Hf5CuSb3 (P63/mcm), (0001) surface | DFT (r2SCAN) | workfunction 3.42 eV
LiScS2 (R-3m) | r2SCAN's bands fitted to HSE06's (with spin-orbit coupling) | band gap used in the calculation (HSE06 with spin-orbit coupling) 2.46 eV
Cu2HgSiTe2Se2(100) surface (Fmm2, orthorhombic) | DFT (r2SCAN) | specific surface energy 0.42 J m-2
NaAgO (I4/mmm, tetragonal) | HSE06, with r2SCAN's spin-orbit correction | theoretical photodiode band gap 2.41 eV